{"formula": "C17H16ClNO", "sg": "P21, No. 4", "xc": "r2SCAN+rVV10", "formation energy from the elements [eV/atom]": -0.1}
{"formula": "Er3 Ge13 Ru4", "sg": "Pm-3n, No. 223", "xc": "DFT (r2SCAN)", "formation energy from the elements [eV/atom]": -0.4}
{"formula": "BaSrZnTe3", "sg": "Pnma", "xc": "r2SCAN+rVV10", "formation energy from the elements [eV/atom]": -1.5}
{"formula": "C28H26FeN4O18", "sg": "P-1, No. 2", "xc": "r2SCAN+rVV10", "formation energy from the elements [eV/atom]": -0.5}